Al5W (R32), +3.6% uniaxial strain along [1-100], other dimensions held / PET-MAD-S 1.6 (machine-learned potential) / energy relative to the unstrained cell: 10.91 meV/atom / uniaxial stress, positive in tension: 6.060 GPa
orthorhombic lanthanum yttrium oxide, -1.2% biaxial strain in the (001) plane / GW (G0W0@PBEsol) / theoretical band gap: 7.41 eV
NaBa4B3N6 (Im-3m) / PET-OMat-S (machine-learned potential) / mean lattice thermal conductivity at 300 K: 1.805 W/(m K) / mean lattice thermal conductivity at 300 K with a single isotope of each element: 1.806 W/(m K)
Sr2AlTaO6 (C2/m) / DFT (r2SCAN) (remark: doubtful) / volume: 11.8 Å³ per atom